Q: What does DFT-r2SCAN give for CuPu3S6 [Cmc2_1, orthorhombic]?
A: The net magnetization is 1.30 μ_B/atom.

Q: What does DFT-r2SCAN give for Tb2OS2 [P2_1/c, monoclinic]?
A: The electron effective mass m* is 2.30 m_e.

Q: What does r2SCAN+U give for K2MnVF6 [Fm-3m, cubic]?
A: The B/G is 2.19, the speed of sound (longitudinal) is 5.88 km/s, the vt is 3.13 km/s, the mean sound velocity vm is 3.50 km/s, the Debye temperature θD is 428 K and the glass limit of κ_lat is 1.1 W/mK.

Q: What does DFT-r2SCAN give for RbPt(SO4)2 [P-1, triclinic]?
A: The theoretical bandgap energy is 0.52 eV.

Task: estimate the r2SCAN+rVV10 result for KLiSn2Cl6 [P1, triclinic].
Answer: average Bader charge of K 0.87 e, average Bader charge of Li 0.91 e, average Bader charge of Sn 1.29 e and average Bader charge of Cl -0.73 e

Task: estimate the DFT-r2SCAN result for Pd5BiTe [P4/mmm, tetragonal].
Answer: bare conduction-electron plasma energy Ep 4.86 eV, minimum Drude plasma frequency over polarization directions 4.26 eV, plasmonic figure of merit −ε′/ε″ at 633 nm 0.40, solar energy absorption of an opaque layer 40 %, fraction of daylight transmitted by a 10-nm-thick film 35 % and bandwidth of hyperbolic dispersion 0.00 eV

Task: estimate the DFT-r2SCAN result for Hf2CoGe [Amm2].
Answer: Ge NQCC (absolute value) 1.98 MHz and highest NQR transition frequency for Ge 0.328 MHz

Task: estimate the DFT-r2SCAN result for Li2MgUS4 [P2/m].
Answer: average atomic basin volume of lithium from Bader analysis 3.9 Å^3, average atomic basin volume of magnesium from Bader analysis 5.9 Å^3, average atomic basin volume of uranium from Bader analysis 19.0 Å^3 and average atomic basin volume of sulfur from Bader analysis 30.7 Å^3

Task: estimate the DFT-r2SCAN result for Ca2Ni3Ge2 [C2/m, monoclinic].
Answer: Vzz at the Ca nucleus 2.88 ×10²¹ V/m², ηQ(Ca) 0.99, Ca NQCC (absolute value) 2.84 MHz, highest NQR transition frequency for Ca 0.544 MHz, Vzz at the Ge nucleus -3.54 ×10²¹ V/m² and ηQ(Ge) 0.62

Q: What does r2SCAN+rVV10 give for SnGeS4 [C2/m]?
A: The B0 is 38 GPa.

Task: estimate the r2SCAN+rVV10 result for Tl8SnO6 [R-3, rhombohedral].
Answer: electron occupation of the 5p subshell per tin atom 0.9, centre of gravity of the occupied Sn 5p states with respect to the top of the valence band -3.84 eV, electron occupation of the 2p subshell per oxygen atom 4.9 and centre of gravity of the occupied O 2p states with respect to the top of the valence band -2.40 eV

Task: estimate the DFT-r2SCAN result for PdRhTe [Pnma, orthorhombic].
Answer: interband imaginary permittivity ε″ at 0.5 eV 59, interband imaginary permittivity ε″ at 0.75 eV 45, interband imaginary permittivity ε″ at 1 eV 29, interband imaginary permittivity ε″ at 1.25 eV 28, interband imaginary permittivity ε″ at 1.5 eV 22 and interband imaginary permittivity ε″ at 2 eV 20

Q: What does DFT-r2SCAN give for La2IrAu3Al4 [P-4m2, tetragonal]?
A: The heat of formation is -0.83 eV atom⁻¹.

Q: What does r2SCAN+rVV10 shifted to the HSE06 gap give for Li3TeI [P2_1/m, monoclinic]?
A: The static refractive index n(0) is 1.99, the high-frequency dielectric constant ε∞ is 3.96, the real refractive index (589 nm) is 2.07, the birefringence Δn at long wavelengths is 0.018, the birefringence value (Δn) at λ = 589 nm is 0.024 and the reciprocal dispersive power is 19.

Task: estimate the DFT-r2SCAN result for PdIrTe3 [Cmc2_1, orthorhombic].
Answer: Ir–Te nearest-neighbor distance 2.65 angstrom and Pd–Te nearest-neighbor distance 2.69 angstrom

Q: What does r2SCAN+rVV10 give for Ca2PI [R-3m, rhombohedral]?
A: The B/G is 1.52, the speed of sound (longitudinal) is 4.61 km/s, the vt is 2.73 km/s, the mean sound velocity vm is 3.02 km/s, the Debye temperature θD is 292 K and the glass limit of κ_lat is 0.59 W/mK.

Q: What does DFT-r2SCAN give for KPdF6 [R-3m, rhombohedral]?
A: The volume is 14.5 Å^3/atom.

Q: What does r2SCAN+U give for Na2MnSiO4(CO3) [P2_1/m, monoclinic]?
A: The electron occupation of the 2p subshell per oxygen atom is 5.0 and the centre of gravity of the occupied O 2p states with respect to the top of the valence band is -2.87 eV.

Q: What does r2SCAN+rVV10 give for K3Ag3HgBr8 [R-3m, rhombohedral]?
A: The Hg–Br nearest-neighbor distance is 2.85 angstrom, the Ag–Br nearest-neighbor distance is 2.89 angstrom and the K–Br nearest-neighbor distance is 3.20 angstrom.

Q: What does DFT-r2SCAN give for YScZn10 [Pmmm, orthorhombic]?
A: The reflectance dip wavelength is 440 nm and the reflectivity at the dip is 52 %.

Q: What does DFT-r2SCAN give for Sc6AsSe5 [C2/m, monoclinic]?
A: The reflectivity for light of wavelength 450 nm is 16 %, the reflectivity for light of wavelength 550 nm is 14 %, the reflectivity for light of wavelength 633 nm is 39 % and the reflectivity for light of wavelength 650 nm is 44 %.

Q: What does DFT-r2SCAN give for Y3Pt2 [R-3, rhombohedral]?
A: The reflectivity for light of wavelength 450 nm is 44 %, the reflectivity for light of wavelength 550 nm is 55 %, the reflectivity for light of wavelength 633 nm is 56 % and the reflectivity for light of wavelength 650 nm is 56 %.

Q: What does DFT-r2SCAN give for YNi2Al2 [P4/nmm, tetragonal]?
A: The plasma frequency is 4.72 eV, the rms Fermi velocity ⟨v_F²⟩^(1/2) is 4.31 ×10⁵ m/s, the figure of merit ρ0λ is 10.1 ×10⁻¹⁶ Ω m², the minimum plasma energy ħω_p is 3.37 eV, the highest plasma frequency ωp in any direction is 5.26 eV and the product of resistivity and electron mean free path along the most favourable axis is 7.93 ×10⁻¹⁶ Ω m².

Task: estimate the DFT-r2SCAN result for ZrNb3Zn8 [P3m1, trigonal].
Answer: worst-axis resistivity scaling figure of merit ρ0 × λ 57.3 ×10⁻¹⁶ Ω m²